{"compound": "AgPdNi3", "space_group": "C2/c", "method": "SevenNet-l3i5 (machine-learned potential)", "incompressibility [GPa]": 148}
{"compound": "Sn2Y4N", "space_group": "I4/mmm", "system": "cell parameters taken from Y4Ge2N", "method": "HSE06", "computed E_gap [eV]": 0.00}
{"compound": "Ga5P3Sb2", "space_group": "R3m", "system": "+0.8% uniaxial deformation along [11-20]", "method": "r2SCAN", "elastic strain energy [meV atom⁻¹]": 0.496, "uniaxial tensile stress (negative in compression) [GPa]": 0.844}
{"compound": "yttrium oxytelluride", "space_group": "I4/mmm", "method": "B3PW91", "computed E_gap [eV]": 2.16}
{"compound": "Zr4Pt3HfN2", "space_group": "Fmmm", "method": "HSE06", "mean atomic volume [Å3/atom]": 16.7}
{"compound": "TiNb2SiC4", "space_group": "P3m1", "method": "HSE06", "lowest q = 0 optical phonon frequency ν_opt (minus sign if imaginary) [cm^-1]": 85.12}
{"compound": "GaIrHfMg", "space_group": "F-43m", "method": "revTPSS", "mean atomic volume [Å3/atom]": 16.4}
{"compound": "Cd2Zn2Se3Te", "space_group": "C2", "method": "Stillinger-Weber (force field)", "lowest q = 0 optical phonon frequency ν_opt (minus sign if imaginary) [cm^-1]": 97.73}
{"compound": "HfMo3", "space_group": "P4/mmm", "method": "HSE06", "remark": "without LO-TO splitting", "highest optical phonon frequency at Γ [cm^-1]": 246}
{"compound": "Zr2CrN", "space_group": "R-3m", "method": "PBEsol+DMFT", "largest persistent d-electron local moment in the paramagnet [μ_B]": 4.470, "highest instantaneous on-site magnetic moment of the d electrons [μ_B]": 4.543}
{"compound": "AuCs2Cl", "space_group": "R3m", "method": "PET-MAD-S 1.6 (machine-learned potential)", "mean atomic volume [Å3/atom]": 44.2}
{"compound": "CaCd2Al2Se6", "space_group": "P1", "method": "r2SCAN", "mean atomic volume [Å3/atom]": 29.0}
{"compound": "Zn2HgCdS4", "space_group": "Cm", "system": "under an applied pressure of 4 GPa", "method": "PBEsol", "mean atomic volume [Å3/atom]": 20.8}
{"compound": "Au3Zr2", "space_group": "P4/nmm", "method": "PBEsol", "mean atomic volume [Å3/atom]": 18.7}
{"compound": "AuMgCsSeS", "space_group": "C2/m", "method": "r2SCAN", "ω_max(Γ) of the simulation cell [cm^-1]": 357.6, "mixing enthalpy with respect to Cmme CsMgAuS2 and Cmme CsMgAuSe2 [meV atom⁻¹]": 2.460}
{"compound": "Cu4CdCaO6", "space_group": "Pmm2", "system": "biaxially strained by +3% in the (100) plane", "method": "PBEsol+D3(BJ)", "N(E) within ~0.4 eV of EF [states/eV per atom]": 0.303}